Q: What does a learned potential, on a structure that the potential relaxed and DFT didn't give for Zr6TiS8 (space group Fm-3m)?
A: The volume of the MLFF-optimized structure without DFT optimization is 18.00 Å^3/atom, the formation energy from a machine-learning potential on its own relaxed structure without DFT relaxation is -1.664 eV atom⁻¹ and the MLP-predicted formation energy with respect to competing phases for a structure relaxed by the MLP only, without DFT is 170 meV/atom.

Task: estimate the r²SCAN+rVV10 result for a (110) slab of half-Heusler HfPtGe.
Answer: IE (semilocal DFT) 4.57 eV and semi-local DFT electron affinity (EA) 3.28 eV